Simulation summary

1. BaZn2InSn, (100) film, about 9 Å thick (on the ordered crystal's own axes), with Tl for the outermost In: PBEsol (remark: doubtful) electronic DOS in a window of about ±0.2 eV centered on the Fermi energy 0.446 states/eV per atom
2. B19 WIr (110), film 8.2 angstroms in thickness: HSE06 electronic DOS in a window of about ±0.2 eV centered on the Fermi energy 0.576 states/eV per atom
3. tetragonal YGe (I41/amd): MVS electronic DOS in a window of about ±0.2 eV centered on the Fermi energy 0.645 states/eV per atom
4. rhombohedral NbBSe (R-3m), isolated sheet, 1-layer slab: rev-vdW-DF2 electronic DOS in a window of about ±0.2 eV centered on the Fermi energy 0.251 states/eV per atom
5. tetragonal Nb5Mo3 (110) (P4/mmm), film 11.3 angstroms in thickness: r²SCAN+D3(BJ)-ATM electronic DOS in a window of about ±0.2 eV centered on the Fermi energy 0.907 states/eV per atom
6. monoclinic Ti2Mo6Al (C2/m): r2SCAN electronic DOS in a window of about ±0.2 eV centered on the Fermi energy 0.749 states/eV per atom
7. rhombohedral Ta2NbWC3 (11-20) (R3m), film 7.7 angstroms in thickness: r²SCAN+SOC electronic DOS in a window of about ±0.2 eV centered on the Fermi energy 0.579 states/eV per atom
8. tetragonal MnNi3 (100) (I4/mmm), film 3.5 angstroms in thickness: r2SCAN (remark: not the ground state) electronic DOS in a window of about ±0.2 eV centered on the Fermi energy 1.000 states/eV per atom, spin polarization P close to the Fermi level -67.00 %, maximum local spin moment 4.101 μ_B
9. tetragonal NbNi2Al5 (100) (I4/mmm), film 7.9 angstroms in thickness: r²SCAN+rVV10 electronic DOS in a window of about ±0.2 eV centered on the Fermi energy 0.334 states/eV per atom
10. tetragonal VCu2 (110) (I4/mmm), film 8.8 angstroms in thickness: AM05 electronic DOS in a window of about ±0.2 eV centered on the Fermi energy 0.918 states/eV per atom
11. monoclinic Sc2Ni6Si (001) (C2/m), film 10.7 angstroms in thickness: HSE06 electronic DOS in a window of about ±0.2 eV centered on the Fermi energy 0.354 states/eV per atom
12. AuCu2NiSn2 (C2/m), (100) surface, 6.5 Å film: HSE06 (remark: doubtful) electronic DOS in a window of about ±0.2 eV centered on the Fermi energy 0.471 states/eV per atom
13. TiV2, (10-10)-cut slab, about 13 Å thick, with tantalum in place of the outermost vanadium: r2SCAN electronic DOS in a window of about ±0.2 eV centered on the Fermi energy 1.663 states/eV per atom
14. cubic MgAuSb (110) (F-43m), film 6.8 angstroms in thickness: PBEsol electronic DOS in a window of about ±0.2 eV centered on the Fermi energy 0.321 states/eV per atom
15. NbPt2 (Immm), (100) surface, 4.2 Å film: HSE03+SOC electronic DOS in a window of about ±0.2 eV centered on the Fermi energy 0.864 states/eV per atom
16. Ti4PtZn, (101) film, about 9 Å thick, with Nb for the outermost Ti: r2SCAN electronic DOS in a window of about ±0.2 eV centered on the Fermi energy 0.941 states/eV per atom